r2SCAN+rVV10 and r2SCAN run on BeCdSn₂As₄ (I4̄) finished: 11 component of the elastic stiffness tensor in Voigt notation = 92.6 GPa, 12 component of the elastic stiffness tensor in Voigt notation = 48.7 GPa, 13 component of the elastic stiffness tensor in Voigt notation = 48.4 GPa, 33 component of the elastic stiffness tensor in Voigt notation = 97.8 GPa, 44 component of the elastic stiffness tensor in Voigt notation = 44.1 GPa, 66 component of the elastic stiffness tensor in Voigt notation = 44.7 GPa
r2SCAN+rVV10 and r2SCAN run on HgZnTe2 (Pmn21) finished: 44 component of the elastic stiffness tensor in Voigt notation = 25.4 GPa, 55 component of the elastic stiffness tensor in Voigt notation = 25.9 GPa, 66 component of the elastic stiffness tensor in Voigt notation = 10.8 GPa
r2SCAN run on cervantite (SbO₂) finished: 44 component of the elastic stiffness tensor in Voigt notation = 56.5 GPa, 55 component of the elastic stiffness tensor in Voigt notation = 63.4 GPa, 66 component of the elastic stiffness tensor in Voigt notation = 105 GPa
r2SCAN+rVV10 and r2SCAN run on Mg₂HgTe₃ (Cc) finished: 11 component of the elastic stiffness tensor in Voigt notation = 60.5 GPa, 12 component of the elastic stiffness tensor in Voigt notation = 30.9 GPa, 13 component of the elastic stiffness tensor in Voigt notation = 27.6 GPa, 22 component of the elastic stiffness tensor in Voigt notation = 60.7 GPa, 23 component of the elastic stiffness tensor in Voigt notation = 27.7 GPa, 33 component of the elastic stiffness tensor in Voigt notation = 65.3 GPa